With ωB97X-D3(BJ), we obtain for gaseous ZrCp(NMe2)2⁻ (singlet, anion of: (cyclopentadienyl)bis(dimethylamido)zirconium) (remark: a ground state's spin is unsure; more diffuse functions might bind the anion more; the ion is at best metastable) a zero-point energy of 6.650 eV.